First-principles data

Nb2 O8 Sc1 Y1 (P2)
functional: r2SCAN
energy of formation: -3.44 eV per atom

C5 Ta4 Zr1 (C2/m)
functional: r2SCAN
remark: doubtful: it includes the strain energy of another functional's geometry
energy of formation: -0.82 eV per atom